We ran PBEsol on Hf4Ta4MnFe7 (space group P-43m) and found that its bulk modulus is 214 GPa.
When TeAs2 (space group P-3m1) is calculated with rev-vdW-DF2, the volume is 25 Å³/atom.
We ran PET-OMat-S (machine-learned potential) on ScAlSi2 (space group P-3m1) and found that its formation energy is -0.3 eV/atom.
We ran r2SCAN on Al4GaSb5 (space group I-4) and found that its bulk modulus is 55 GPa.